Simulation summary

According to RPBE, a Si dangling bond (backed by two Si and one Ge) near the interface of HfO2/SiO2 on Si0.75Ge0.25(001) strained to Si (0.4 Å into the Si0.75Ge0.25 from interface 1, the upper (001) face of Si0.75Ge0.25 against SiO2, total charge 0, reaction: Si-H + H′2 → Si-H′ + HH′) (remark: one path at one site in one model; more than one step, with one saddle converged; the same calculation in HSE06 missed its lab check) has a transition-state energy relative to the isolated neutral passivated site and gas-phase H2 of 2.61 eV.